First-principles data

BaCaSi4 (C222_1, No. 20), biaxially strained by +1.5% in the (010) plane | vdW-DF2 | density of states within about 0.4 eV of the Fermi level: 0.206 states/eV per atom
Co3NiSi8 (Pmmm, No. 47) | revPBE | density of states within about 0.4 eV of the Fermi level: 0.274 states/eV per atom
MnZnTiO4 (Imma, No. 74), [001] axis strained uniaxially by +0.75% | LDA | density of states within about 0.4 eV of the Fermi level: 0.313 states/eV per atom | spin polarisation near the Fermi level: 43.28 % | largest spin moment on one atom: 4.459 μB
W2Mn3Si (P6_3/mmc, No. 194), (0001)-layered antiferromagnetic order | r2SCAN | density of states within about 0.4 eV of the Fermi level: 0.663 states/eV per atom | largest spin moment on one atom: 1.894 μB